With MS-B86bl, we obtain for BaNdO5V2 (No. 123) (with the lattice vectors of BaNdMn2O5) a largest atomic spin magnetic moment of 2.873 Bohr magnetons.
Calculations on BrPPo (No. 156) with HSE06+D3(BJ) yield a volume of 26 A^3/atom.
Calculations on C5Si2Ta2Ti (No. 156) (external pressure of 15 GPa) with DFT-r2SCAN yield a change in cell volume of -6.341 %.
With DFT-PBEsol, we obtain for an atomically thin sheet of cadmium diiodide (CdI2) an electron affinity of 3.8 eV.
Calculations on Re3Si (No. 225) with DFT-r2SCAN yield a volume of 14 A^3/atom.
Calculations on MgO2Zn (No. 122) with DFT-HSE06 yield an electron band mass of 0.32 mₑ.
With DFT-r2SCAN, we obtain for CdHgTe4Zn2 (No. 8) ((001) biaxial strain, ε = +0.5%) a unit-cell parameter a of 15.01 Å, a cell parameter along the b axis of 4.499 Å, a lattice parameter c of 7.714 Å, a ρ of 6.183 g cm⁻³, an avg. NN distance r_NN of 2.702 Å and a shortest Cd nearest-neighbour distance of 2.801 Å.
Calculations on Al4As3GaN2 (No. 119) with DFT-PBEsol yield a volume of 17 A^3/atom.